{"compound": "Cs2HgTe", "space_group": "Fm-3m", "method": "r2SCAN+rVV10", "calculated density [g/cm3]": 5.68, "E_hull (compound itself excluded from the hull) [meV/atom]": 12, "cohesive energy [eV per atom]": 2.14}